DFT results

formula; symmetry; functional; remark; highest phonon wavenumber at q = 0 (without LO–TO splitting) [1/cm]
Be2STe; No. 122; DFT-PBEsol; without LO-TO splitting; 595